compound & space group & functional & ⟨d$_{NN}$⟩ (Al site, 4-fold coordination) [Å] \\
\hline
InAl$_{3}$P$_{2}$Sb$_{2}$ & No. 6 & GGA-PBE & 2.545 \\
Al$_{6}$AsSb$_{5}$ & No. 6 & GGA-PBEsol & 2.638 \\
Al$_{4}$PAs$_{3}$ & No. 7 & GGA-PBEsol & 2.437 \\
Al$_{4}$P$_{2}$AsSb & No. 6 & GGA-PBE & 2.489 \\